- RuAl [Pm-3m, no. 221], (110) cleavage with Al replacing Ru atoms at the fracture plane, areal density 1.99 Al nm⁻² (1 in every 4 primitive cells of the plane), uncharged cell, interlayer spacing at the cut 2.11 Å, Ru and Al exposed on both surfaces: PBEsol on rescaled r2SCAN geometries (remark: not checked against measurements; may be of another magnetic state) change in unrelaxed cleavage energy per Al atom with respect to the pristine crystal -0.90 eV, maximum traction under rigid separation (estimated at the r2SCAN peak-traction opening) 32.9 GPa, relative change in maximum cleavage stress with respect to the pristine crystal, estimated at the separation where the r²SCAN traction peaks -5.7 %